r2SCAN+rVV10 gives the reaction Ga-O + HBr → Ga-Br + H-O of one molecule with one Ga-O bond in Ga2O3 glass (before the molecule arrives at one representative 2.01 Å Ga–O bond, attacked Ga coordinated by 6 O, leaving O by 3 Ga at 112° and 136° to that bond) (remark: a learned potential made the glass) a Bader charge on the attacked Ga atom of 2.02 e and a Bader charge on the leaving O atom of -1.30 e.